Simulation summary

| compound | space group | system | method | remark | result |
|---|---|---|---|---|---|
| β-Si3N4(10-10) with surface densities of 4.5 nm⁻² for NH2 and 4.5 nm⁻² for NH | - | recoil ejection of H from the surface, one trajectory with 5.526 eV imparted along the outward normal to the topmost atom, H, held to the surface by 1 H-N bond, 1.32 nm² surface cell at 0 K | r2SCAN molecular dynamics | - | kinetic energy of the H along the normal (at 1.73 fs) 3.95 eV; kinetic energy of the H along the normal (at 4 fs) 1.52 eV; kinetic energy of the H along the normal (at 8.28 fs) 0.33 eV; kinetic energy of the H along the normal (at 15.24 fs) 0.25 eV; kinetic energy of the H along the normal (at 22.51 fs) 0.26 eV; kinetic energy of the H along the normal (at 29.81 fs) 0.25 eV |
| corundum (alumina) | - | Ge–C defect pair (Ge_{Al}–C_{Al}), charge +2, atom: C with 3 O at 1.30 Å, part of the defect | r2SCAN meta-GGA | - | Bader charge of C (ground state) 2.34 e |
| bare Cu(111) | - | reaction Hf(NMe2)4 → C8H23HfN4* + H* (by C-H scission; Hf(NMe2)4 = tetrakis(dimethylamido)hafnium) at a full inhibitor layer of 1-octanethiol (bound by OctSH → C8H17S* + ½ H2; 6.1 per nm²), 1.48 nm² cell, gas at 10 Pa | transition-state theory on optB88-vdW//r2SCAN+rVV10 | not checked against measurements; a structure isn't fully relaxed; a surface atom is drawn up, over an unknown barrier; from a constrained structure, not a true saddle; its electronic state is in doubt; the final products' energy is unknown; with estimated vibrations | log10 of the net rate per site in s⁻¹, ignoring competing reactions (150 °C) -48.9; log10 of the net rate per site in s⁻¹, ignoring competing reactions (250 °C) -40.6; log10 of the net rate per site in s⁻¹, ignoring competing reactions (350 °C) -34.9 |
| chromium-doped ZrO2 in the polar Pca2_1 phase, Cr on 6.25% of cation sites with compensating V_O on 1.56% of O sites | - | zero pressure, single Zr30Cr2O63 SQS realization, uniform (no nucleation or domain walls) switching via Pbcm with through-plane O displacement past the cations | HSE06 on r2SCAN+rVV10 geometries | not checked against measurements | switching barrier 201.3 meV per formula unit |
| amorphous InGaZnO4 with a low mass density of 5.53 g cm⁻³ | - | In atom (with a share of the trapped electrons; neighbours O at 2.08, 2.27 and 2.52 Å; nearest metal Ga at 2.68 Å; 3.38 Å from the defect) at an O vacancy holding one H (charge -1; as H on metal; the missing O was bonded to 2 In, 1 Ga and 1 Zn; nearest metals Zn at 1.9 Å, Ga at 2.0 Å, In at 2.6 Å, In at 2.8 Å and Ga at 3.2 Å) | r2SCAN meta-GGA | such values missed their lab check, which had only other elements; a learned potential made the glass; metals trap two of the electrons, and in HSE06 such forms are almost never as stable as charge +1 | quadrupole coupling C_Q of ¹¹⁵In -530 MHz; field-gradient asymmetry η 0.31 |
| M-phase (P21/c) HfO2 (-101) film with 8 layers of metal ions and vacuum on both sides | - | 1 NH3 adsorbed on each surface per 35 Å² cell | one-shot HSE06 on r2SCAN+rVV10 orbitals and geometries | not checked against measurements; sensitive to the arrangement of H; the k-mesh can miss a band edge | ionisation energy (face with the higher vacuum level) 6.06 eV; ionisation energy (face with the lower vacuum level) 5.28 eV; electron affinity (face with the higher vacuum level) 1.79 eV; electron affinity (face with the lower vacuum level) 1.00 eV; computed band gap (counting any surface states) 4.27 eV |
| SiC (silicon carbide) | P63mc | Si recoil, one simulation of a 22.6 eV primary knock-on atom with 4 bonds to C on one of the crystallographically distinct 4H sites, supercell of 192 atoms at 0 K, launched towards one bonding partner roughly 3° off their axis, 3° from the direction to a bonded atom and 109° from the c axis, along a line missing the carbon atom 1.9 Å ahead by 0.1 Å | r2SCAN molecular dynamics | - | distance of the struck atom from its site (at 413.35 fs) 0.20 Å |
| Mo | Im-3m | in uniaxial strain normal to (110), lateral lattice held | r2SCAN meta-GGA | - | true tensile stress (at 18% tensile strain) 41.8 GPa |
| (101)-oriented α-cristobalite SiO2 capped with 4.9 Cl atoms per nm² of surface | - | Mo(CO)6 adsorbed, in-plane cell area 1.63 nm², pressure of the gas 10 Pa | transition-state theory on rev-vdW-DF2//r2SCAN+rVV10 | not checked against measurements | log10 of the equilibrium fractional coverage by the intact molecule, ignoring reactions (250 °C) -10.2 |
| Si-terminated MnP-type RhSi(011) with one Si atom replaced by C at a depth of 1.4 Å | - | c > a > b cell setting, C does not stay on the site when relaxed | rev-vdW-DF2 | this method missed its lab check on pure metals | substitution energy (C taken from gaseous CH4 minus 2 H2, Si returned to solid Si) 4.64 eV; segregation energy (from the like site 4.2 Å deep, negative if this site is favored) -0.25 eV |
| diamond cubic Si | Fd-3m | interstitial Rh, charge 0, spin 1/2, about C2v symmetry, nucleus: Si with 4 Si at 2.35 to 2.36 Å, 4.53 Å from the atom with the most spin, mean of 4 alike | DD-PBE0 on HSE06 geometries | sensitive to the k-mesh; the isotropic part lacks core polarization | isotropic ²⁹Si hyperfine coupling a -13.5 MHz; axial ²⁹Si hyperfine coupling b (A∥ = a + 2b) -2.23 MHz |
| V-for-W substitution in freestanding monolayer 2H-WTe2 | - | - | r2SCAN+rVV10 | depends on the cell's size; such values missed their lab check | transition level above valence band (+1/0) -0.23 eV; transition level below conduction band (+1/0) 1.41 eV; transition level relative to the vacuum level (+1/0) -5.11 eV |